First-principles data

| compound | space group | functional | remark | calculated maximum bandgap in the neighbourhood of the Fermi energy [eV] |
|---|---|---|---|---|
| Pd2US4 | C2/c, monoclinic | r²SCAN | doubtful | 0.626 |